First-principles data

holmium tritelluride (HoTe3) [Cmcm] by DFT (r2SCAN) → relative increase in electrical resistivity with temperature at 300 K 0.34 % per K, resistivity ρ at T = 77 K 6.4 μΩ·cm, 8 nm wire resistivity at 300 K along the best of three axes 37 μΩ·cm, 300 K current-weighted mean free path of conduction electrons 7.2 nm, transport relaxation time τ_tr (Drude model, 300 K) 4.6 fs, electron thermal conductivity k_e at 300 K (WF law) 24 W m⁻¹ K⁻¹
anti-Th3P4-type La4Sb3 by DFT (r2SCAN) → relative increase in electrical resistivity with temperature at 300 K 0.34 % per K, resistivity ρ at T = 77 K 40 μΩ·cm, 8 nm wire resistivity at 300 K along the best of three axes 220 μΩ·cm, 300 K current-weighted mean free path of conduction electrons 1.5 nm, transport relaxation time τ_tr (Drude model, 300 K) 6.0 fs, electron thermal conductivity k_e at 300 K (WF law) 3.9 W m⁻¹ K⁻¹
CuAu3 [Pm-3m] by DFT (r2SCAN) → relative increase in electrical resistivity with temperature at 300 K 0.34 % per K, resistivity ρ at T = 77 K 1.1 μΩ·cm, 8 nm wire resistivity at 300 K along the best of three axes 18 μΩ·cm, 300 K current-weighted mean free path of conduction electrons 23 nm, transport relaxation time τ_tr (Drude model, 300 K) 18 fs, electron thermal conductivity k_e at 300 K (WF law) 150 W m⁻¹ K⁻¹
Ti6CN2 [P42/mnm] by DFT (r2SCAN) → relative increase in electrical resistivity with temperature at 300 K 0.44 % per K, resistivity ρ at T = 77 K 2.0 μΩ·cm, 8 nm wire resistivity at 300 K along the best of three axes 29 μΩ·cm, 300 K current-weighted mean free path of conduction electrons 5.3 nm, transport relaxation time τ_tr (Drude model, 300 K) 15 fs, electron thermal conductivity k_e at 300 K (WF law) 25 W m⁻¹ K⁻¹
MgAl2Si2 [P-3m1] by DFT (r2SCAN) → relative increase in electrical resistivity with temperature at 300 K 0.39 % per K, resistivity ρ at T = 77 K 9.8 μΩ·cm, 8 nm wire resistivity at 300 K along the best of three axes 120 μΩ·cm, 300 K current-weighted mean free path of conduction electrons 11 nm, transport relaxation time τ_tr (Drude model, 300 K) 20 fs, electron thermal conductivity k_e at 300 K (WF law) 10 W m⁻¹ K⁻¹
Pt5AgSi [P4/mmm] by DFT (r2SCAN) → relative increase in electrical resistivity with temperature at 300 K 0.35 % per K, resistivity ρ at T = 77 K 2.7 μΩ·cm, 8 nm wire resistivity at 300 K along the best of three axes 25 μΩ·cm, 300 K current-weighted mean free path of conduction electrons 7.9 nm, transport relaxation time τ_tr (Drude model, 300 K) 10 fs, electron thermal conductivity k_e at 300 K (WF law) 55 W m⁻¹ K⁻¹
La3V2N6 [I4/mmm] by DFT (r2SCAN) → relative increase in electrical resistivity with temperature at 300 K 0.44 % per K, resistivity ρ at T = 77 K 6.4 μΩ·cm, 8 nm wire resistivity at 300 K along the best of three axes 64 μΩ·cm, 300 K current-weighted mean free path of conduction electrons 4.8 nm, transport relaxation time τ_tr (Drude model, 300 K) 10 fs, electron thermal conductivity k_e at 300 K (WF law) 10 W m⁻¹ K⁻¹
titanium tin carbide MAX phase by DFT (r2SCAN) → relative increase in electrical resistivity with temperature at 300 K 0.42 % per K, resistivity ρ at T = 77 K 1.4 μΩ·cm, 8 nm wire resistivity at 300 K along the best of three axes 21 μΩ·cm, 300 K current-weighted mean free path of conduction electrons 10 nm, transport relaxation time τ_tr (Drude model, 300 K) 16 fs, electron thermal conductivity k_e at 300 K (WF law) 52 W m⁻¹ K⁻¹
Co2PdTe4 [Fd-3m] by PBEsol+SOC → relative increase in electrical resistivity with temperature at 300 K 0.36 % per K, resistivity ρ at T = 77 K 9.0 μΩ·cm, 8 nm wire resistivity at 300 K along the best of three axes 89 μΩ·cm, 300 K current-weighted mean free path of conduction electrons 7.8 nm, transport relaxation time τ_tr (Drude model, 300 K) 16 fs, electron thermal conductivity k_e at 300 K (WF law) 13 W m⁻¹ K⁻¹
TbAgSn [P63mc] by DFT (r2SCAN) → relative increase in electrical resistivity with temperature at 300 K 0.35 % per K, resistivity ρ at T = 77 K 6.3 μΩ·cm, 8 nm wire resistivity at 300 K along the best of three axes 87 μΩ·cm, 300 K current-weighted mean free path of conduction electrons 29 nm, transport relaxation time τ_tr (Drude model, 300 K) 44 fs, electron thermal conductivity k_e at 300 K (WF law) 23 W m⁻¹ K⁻¹
ZrTiSbP [P63mc] by PBEsol+SOC → relative increase in electrical resistivity with temperature at 300 K 0.39 % per K, resistivity ρ at T = 77 K 3.7 μΩ·cm, 8 nm wire resistivity at 300 K along the best of three axes 69 μΩ·cm, 300 K current-weighted mean free path of conduction electrons 14 nm, transport relaxation time τ_tr (Drude model, 300 K) 33 fs, electron thermal conductivity k_e at 300 K (WF law) 22 W m⁻¹ K⁻¹
IrSn2 [Fm-3m] by PBEsol+SOC → relative increase in electrical resistivity with temperature at 300 K 0.35 % per K, resistivity ρ at T = 77 K 3.5 μΩ·cm, 8 nm wire resistivity at 300 K along the best of three axes 30 μΩ·cm, 300 K current-weighted mean free path of conduction electrons 7.3 nm, transport relaxation time τ_tr (Drude model, 300 K) 9.2 fs, electron thermal conductivity k_e at 300 K (WF law) 40 W m⁻¹ K⁻¹
HfPdAs [P-62m] by PBEsol+SOC → relative increase in electrical resistivity with temperature at 300 K 0.35 % per K, resistivity ρ at T = 77 K 19 μΩ·cm, 8 nm wire resistivity at 300 K along the best of three axes 93 μΩ·cm, 300 K current-weighted mean free path of conduction electrons 2.5 nm, transport relaxation time τ_tr (Drude model, 300 K) 6.9 fs, electron thermal conductivity k_e at 300 K (WF law) 7.6 W m⁻¹ K⁻¹
Sc4AsTe3 [Cmmm] by PBEsol+SOC → relative increase in electrical resistivity with temperature at 300 K 0.36 % per K, resistivity ρ at T = 77 K 6.6 μΩ·cm, 8 nm wire resistivity at 300 K along the best of three axes 54 μΩ·cm, 300 K current-weighted mean free path of conduction electrons 5.6 nm, transport relaxation time τ_tr (Drude model, 300 K) 12 fs, electron thermal conductivity k_e at 300 K (WF law) 18 W m⁻¹ K⁻¹
Sr2PdAu3Al4 [P-4m2] by DFT (r2SCAN) → relative increase in electrical resistivity with temperature at 300 K 0.36 % per K, resistivity ρ at T = 77 K 4.9 μΩ·cm, 8 nm wire resistivity at 300 K along the best of three axes 34 μΩ·cm, 300 K current-weighted mean free path of conduction electrons 6.1 nm, transport relaxation time τ_tr (Drude model, 300 K) 8.4 fs, electron thermal conductivity k_e at 300 K (WF law) 29 W m⁻¹ K⁻¹
CrB-type ScSi [Cmcm] by DFT (r2SCAN) → relative increase in electrical resistivity with temperature at 300 K 0.41 % per K, resistivity ρ at T = 77 K 1.4 μΩ·cm, 8 nm wire resistivity at 300 K along the best of three axes 14 μΩ·cm, 300 K current-weighted mean free path of conduction electrons 9.2 nm, transport relaxation time τ_tr (Drude model, 300 K) 17 fs, electron thermal conductivity k_e at 300 K (WF law) 41 W m⁻¹ K⁻¹
ordered ScAs0.25P0.75 [Cmmm] by DFT (r2SCAN) → relative increase in electrical resistivity with temperature at 300 K 0.42 % per K, resistivity ρ at T = 77 K 1.2 μΩ·cm, 8 nm wire resistivity at 300 K along the best of three axes 64 μΩ·cm, 300 K current-weighted mean free path of conduction electrons 29 nm, transport relaxation time τ_tr (Drude model, 300 K) 42 fs, electron thermal conductivity k_e at 300 K (WF law) 40 W m⁻¹ K⁻¹
Ba2Ga7Sn [P-4m2] by PBEsol+SOC → relative increase in electrical resistivity with temperature at 300 K 0.35 % per K, resistivity ρ at T = 77 K 3.8 μΩ·cm, 8 nm wire resistivity at 300 K along the best of three axes 30 μΩ·cm, 300 K current-weighted mean free path of conduction electrons 9.7 nm, transport relaxation time τ_tr (Drude model, 300 K) 9.9 fs, electron thermal conductivity k_e at 300 K (WF law) 38 W m⁻¹ K⁻¹
Sr3Ca2Al9 [R-3m] by DFT (r2SCAN) → relative increase in electrical resistivity with temperature at 300 K 0.38 % per K, resistivity ρ at T = 77 K 4.2 μΩ·cm, 8 nm wire resistivity at 300 K along the best of three axes 41 μΩ·cm, 300 K current-weighted mean free path of conduction electrons 7.2 nm, transport relaxation time τ_tr (Drude model, 300 K) 13 fs, electron thermal conductivity k_e at 300 K (WF law) 21 W m⁻¹ K⁻¹
SrCu2Sn2 [C2/m] by DFT (r2SCAN) → relative increase in electrical resistivity with temperature at 300 K 0.35 % per K, resistivity ρ at T = 77 K 3.8 μΩ·cm, 8 nm wire resistivity at 300 K along the best of three axes 28 μΩ·cm, 300 K current-weighted mean free path of conduction electrons 8.8 nm, transport relaxation time τ_tr (Drude model, 300 K) 10 fs, electron thermal conductivity k_e at 300 K (WF law) 38 W m⁻¹ K⁻¹
Ba3BiO [Pm-3m] by PBEsol+SOC → relative increase in electrical resistivity with temperature at 300 K 0.35 % per K, resistivity ρ at T = 77 K 8.4 μΩ·cm, 8 nm wire resistivity at 300 K along the best of three axes 61 μΩ·cm, 300 K current-weighted mean free path of conduction electrons 5.8 nm, transport relaxation time τ_tr (Drude model, 300 K) 11 fs, electron thermal conductivity k_e at 300 K (WF law) 18 W m⁻¹ K⁻¹
BaCu8As4 [I4/m] by DFT (PBEsol) → relative increase in electrical resistivity with temperature at 300 K 0.35 % per K, resistivity ρ at T = 77 K 6.3 μΩ·cm, 8 nm wire resistivity at 300 K along the best of three axes 30 μΩ·cm, 300 K current-weighted mean free path of conduction electrons 6.4 nm, transport relaxation time τ_tr (Drude model, 300 K) 13 fs, electron thermal conductivity k_e at 300 K (WF law) 22 W m⁻¹ K⁻¹
Hf2NbTe2 [I4/mmm] by PBEsol+SOC → relative increase in electrical resistivity with temperature at 300 K 0.36 % per K, resistivity ρ at T = 77 K 5.3 μΩ·cm, 8 nm wire resistivity at 300 K along the best of three axes 40 μΩ·cm, 300 K current-weighted mean free path of conduction electrons 6.9 nm, transport relaxation time τ_tr (Drude model, 300 K) 13 fs, electron thermal conductivity k_e at 300 K (WF law) 24 W m⁻¹ K⁻¹
HfZr3N [Pm-3m] by DFT (r2SCAN) → relative increase in electrical resistivity with temperature at 300 K 0.37 % per K, resistivity ρ at T = 77 K 4.8 μΩ·cm, 8 nm wire resistivity at 300 K along the best of three axes 41 μΩ·cm, 300 K current-weighted mean free path of conduction electrons 3.9 nm, transport relaxation time τ_tr (Drude model, 300 K) 8.6 fs, electron thermal conductivity k_e at 300 K (WF law) 24 W m⁻¹ K⁻¹